First-principles data

PBEsol predicts that Cd3S5SeZn3 (P3m1) (remark: doubtful) has a mean electronic relative permittivity of 6.483 and a long-wavelength refractive index (mean over directions) of 2.546. PBEsol predicts that ordered Zn0.75Cd0.25P2 (P1) has a mean electronic relative permittivity of 10.26 and a long-wavelength refractive index (mean over directions) of 3.204. r2SCAN predicts that AsBa3Br3 (Pm-3m) (remark: doubtful) has a mean electronic relative permittivity of 4.501 and a long-wavelength refractive index (mean over directions) of 2.122. LDA predicts that Al2BiSbO8 (Cmmm) (remark: doubtful) has a mean electronic relative permittivity of 5.084 and a long-wavelength refractive index (mean over directions) of 2.255. r2SCAN predicts that F6ThTl2 (P-62m) has a mean electronic relative permittivity of 3.086, a long-wavelength refractive index (mean over directions) of 1.757 and a birefringence (extraordinary less ordinary index) of 0.026. PBEsol predicts that K4Na4SOSe2 (I4mm) has a mean electronic relative permittivity of 3.787 and a long-wavelength refractive index (mean over directions) of 1.946. r2SCAN+D3(BJ)-ATM gives Cs3Li2P2Rb (Pm) (uniaxial strain ∥ [100]: +3%, transverse dimensions constant) a mean electronic relative permittivity of 5.441 and a long-wavelength refractive index (mean over directions) of 2.333. r2SCAN+D3(BJ)-ATM gives Ag3Br3INa (Cm) a mean electronic relative permittivity of 3.577 and a long-wavelength refractive index (mean over directions) of 1.891.